First-principles data

compound	symmetry	case	method	remark	result
wurtzite ZnO	P63mc	Si on O's site, with the pure elements as reservoirs	HSE06	an unsure finite-size correction; not checked against measurements	formation energy at the VBM for charge state +6 -3.36 eV
α-BeO	-	Br-on-O substitution, under the most favourable growth conditions for the dopant, Δμ_Br = -1.74 eV and Δμ_O = -5.95 eV relative to the elemental phases	r2SCAN with HSE06 band edges	not converged with the cell's size; not checked against measurements	formation energy at the VBM for charge state +1 -0.17 eV; formation energy at the VBM for charge state 0 8.20 eV; formation energy at the VBM for charge state -1 16.68 eV; E_form (EF at midgap) 4.61 eV
rhombohedral perovskite AlLaO3	-	Ag interstitial, at the chemical-potential limit giving the lowest formation energy, Δμ(Ag) = 0 eV (elemental reference)	r2SCAN with HSE06 band edges	a lower state may be missing; the guest may have taken a host atom's site; not converged with the cell's size; not checked against measurements	formation energy at the VBM for charge state -1 15.28 eV
Bi3SbTe6	R-3m	Cu interstitial, atomically ordered alloy, growth limit most favourable to defect formation, copper chemical potential of 0 eV measured from the element	r2SCAN+rVV10 with HSE06 band edges + a hydrogenic model with r2SCAN's band mass	a lower state may be missing; not checked against measurements	formation energy at the VBM for charge state 0 0.87 eV
Ge4Se3S	P-1	Mn-on-Ge substitution, ordered alloy, Wyckoff 2i, coordinated by 1 S and 2 Se at an average distance of 2.53 Å, most favourable growth limit, chemical potentials relative to the elemental phases of -1.8 eV (Mn) and 0 eV (Ge)	r2SCAN+rVV10 with HSE06 band edges	not checked against measurements	formation energy at the VBM for charge state 0 0.88 eV; E_form (EF at midgap) 0.88 eV
zinc blende AlP	F-43m	Mn interstitial, at the chemical-potential limit giving the lowest formation energy, Δμ(Mn) = -0.41 eV (elemental reference)	r2SCAN with HSE06 band edges	a lower state may be missing; not checked against measurements	formation energy at the VBM for charge state +2 -0.82 eV; formation energy at the VBM for charge state +1 0.58 eV; formation energy at the VBM for charge state 0 2.52 eV; formation energy at the VBM for charge state -1 5.13 eV; E_form (EF at midgap) 1.46 eV
zinc blende CdTe	-	Re-on-Cd substitution, under the most favourable growth conditions for the dopant, Δμ_Re = 0 eV and Δμ_Cd = -0.79 eV relative to the elemental phases	r2SCAN+rVV10 with HSE06 band edges	not checked against measurements	formation energy at the VBM for charge state +3 2.43 eV; formation energy at the VBM for charge state +2 2.43 eV; formation energy at the VBM for charge state +1 2.74 eV; formation energy at the VBM for charge state -1 5.88 eV; E_form (EF at midgap) 3.53 eV
Al3GaP4	P-43m	Rh-on-Ga substitution, ordered alloy, at the chemical-potential limit that minimizes the defect formation energy, μ_Rh = -1.3 eV and μ_Ga = -0.59 eV referenced to the elements	r2SCAN with HSE06 band edges	not checked against measurements	formation energy at the VBM for charge state +2 1.66 eV; formation energy at the VBM for charge state +1 1.93 eV; formation energy at the VBM for charge state 0 2.81 eV; formation energy at the VBM for charge state -1 4.11 eV; formation energy at the VBM for charge state -2 6.46 eV; E_form (EF at midgap) 2.81 eV